First-principles data

Calculations on a wurtzite AlN (0001) slab model (space group P63mc, 10 cation layers, no substrate) (zero adsorbate coverage) with r2SCAN+rVV10 (remark: not checked against measurements) yield a cation layer 7–8 spacing (numbering from the +P face) of 2.465 Å, a cation layer 8–9 spacing (numbering from the +P face) of 2.468 Å and a cation layer 9–10 spacing (numbering from the +P face) of 2.461 Å.

With r2SCAN+rVV10, we obtain for a surface Hf atom (bonded to 6 O, and to O of the adsorbate; 2.0 Å below the adsorbate-free surface's top heavy atom) beside intact adsorbed hexafluoroacetylacetone (enol) on hydroxyl-covered monoclinic HfO<sub>2</sub>(-111) with OH densities of 2.3 nm⁻² (terminal) and 2.3 nm⁻² (bridging) (coverage 0.76 × 10¹⁴ cm⁻²) (remark: at best metastable, as a reacted form is lower; a bond of the surface opens) a minimum Hf–O bond length of 2.07 Å, a longest Hf–O bond length of 2.23 Å and a distance from surface Hf to the bonded O atom of the adsorbate of 2.11 Å.

With r2SCAN + Boltzmann transport with a constant mean free path, we obtain for theta-CuGa2 (P4/mmm) (r2SCAN structure) (remark: not checked against measurements) a transverse ordinary magnetoresistance Δρ/ρ<sub>0</sub> (three-axis mean, B × mean free path = 100 T·nm) of 0.84 %, a transverse ordinary magnetoresistance Δρ/ρ<sub>0</sub> (three-axis mean, B × mean free path = 1000 T·nm) of 32 %, a relative resistivity change from orbital motion in a longitudinal magnetic field, averaged over three axes at Bℓ = 100 T nm of 0.31 % and a relative resistivity change from orbital motion in a longitudinal magnetic field, averaged over three axes at Bℓ = 1000 T nm of 11 %.

With r2SCAN+rVV10, we obtain for a polar o-phase (Pca21) Hf<sub>0.5</sub>Zr<sub>0.5</sub>O<sub>2</sub> (011) film with 8 layers of metal ions and vacuum on both sides (polarization along the c axis, alternating Hf/Zr layers, NH<sub>2</sub>⁻ added to the positive side and H⁺ to the negative side, 1 of each per 37 Å² surface cell) (remark: not checked against measurements) an average bond length d<sub>avg</sub> in cation layer 1 counted from the face on the positive side of the polarization of 2.096 Å, an average bond length d<sub>avg</sub> in cation layer 2 counted from the face on the positive side of the polarization of 2.136 Å, an average bond length d<sub>avg</sub> in cation layer 3 counted from the face on the positive side of the polarization of 2.144 Å, an average bond length d<sub>avg</sub> in cation layer 4 counted from the face on the positive side of the polarization of 2.140 Å, an average bond length d<sub>avg</sub> in cation layer 5 counted from the face on the positive side of the polarization of 2.139 Å and an average bond length d<sub>avg</sub> in cation layer 6 counted from the face on the positive side of the polarization of 2.137 Å.

With HSE06 on r2SCAN geometries, we obtain for a Zn atom (neighbours O at 1.89, 1.99, 2.02 and 2.04 Å; nearest metal In at 3.03 Å; 5.02 Å from the defect) at an O vacancy holding one H (charge 0; as H on metal; the missing O was bonded to 2 In and 2 Zn; nearest metals Zn at 1.9 Å, In at 2.0 Å, Zn at 2.0 Å, In at 2.5 Å and In at 3.5 Å) in amorphous In-Ga-Zn oxide (In:Ga:Zn = 2:1:3) (remark: a learned potential made the glass; it may ionize in a larger cell; this form is never the stable one in HSE06) a s-channel spin population in the atom's projector augmented-wave sphere of 0.006 electrons, an atomic p spin population (PAW sphere) of 0.004 electrons and a net spin of d character in the atom's projector augmented-wave sphere of 0.000 electrons.

With r2SCAN+rVV10, we obtain for a cluster of 2 Co atoms on Si(111) with each top Si atom bonded to one CH<sub>3</sub> (most stable cluster geometry obtained, surface reaction not included) (remark: this method missed its lab check; may include a change of the surface itself; an atom lies within the surface; a much lower form may have been missed; the flat form isn't level; the reference is hcp Co, though this method puts fcc lower) an energy per atom relative to the bulk metal of 1.44 eV.

Calculations on the gas-phase dissociative ionization e⁻ + ZnMeF → ZnMe⁺ + F + 2 e⁻ with B2GP-PLYP-D3(BJ)//ωB97X-D3(BJ) (remark: not checked against measurements) yield a thermochemical reaction threshold ΔE(0 K) of 12.73 eV.

With DFT (r2SCAN), we obtain for the B20 CoSi(001) / 4 atomic planes of rock-salt TiN(001) / B20 CoSi(001) junction (bottom-to-top order, 1:2:1 commensurate interface supercell (surface cells per layer), max. strain 2.4%, layer-to-layer twist of close-packed rows 23°, then 23°) (remark: this method missed its lab check; an idealized interface) a W<sub>ad</sub> (TiN/upper CoSi) of 2.04 J/m².